Q: What does DFT-PBEsol give for an ordered alloy with Ta on 1 of 16 Ru sites in Ru [P63/mmc] (neutral Ru15Ta cell of symmetry P-6m2, in tension along [0001], other stresses relaxed)?
A: The true stress in tension at 1% strain is 5.64 GPa, the true stress in tension at 2.5% strain is 13.4 GPa, the true stress in tension at 5% strain is 24.8 GPa, the true stress in tension at 7.5% strain is 34.3 GPa, the true stress in tension at 10% strain is 41.1 GPa and the true stress in tension at 11.2% strain is 42.2 GPa.

Task: estimate the RPBE result for rhombohedral gallium sesquioxide (Ga2O3) [R-3c, no. 167] (corundum lattice, stretched along [2-1-10] with full lateral and shear relaxation).
Answer: true stress in tension at 1% strain 2.41 GPa, true stress in tension at 2.5% strain 5.86 GPa, true stress in tension at 5% strain 11.0 GPa, true stress in tension at 7.5% strain 15.1 GPa, true stress in tension at 8.8% strain 16.6 GPa and true stress in tension at 10% strain 17.5 GPa

Task: estimate the RPBE result for an ordered alloy with Mg on 1 of 16 Ge sites in germanium (Ge) [Fd-3m, no. 227] (Ge15Mg (F-43m), uncharged cell, stretched in the [111] direction with all other strains free to relax).
Answer: true stress in tension at 15% strain 8.45 GPa, true stress in tension at 17.5% strain 8.67 GPa and true stress in tension at 20% strain 8.41 GPa

Task: estimate the optB88-vdW result for hexagonal tungsten(IV) sulfide (WS2) [P63/mmc, no. 194] (2H polytype, [0001] uniaxial tension, all other stress components zero).
Answer: true stress in tension at 11% strain 1.87 GPa, true stress in tension at 12.5% strain 1.85 GPa and true stress in tension at 15% strain 1.80 GPa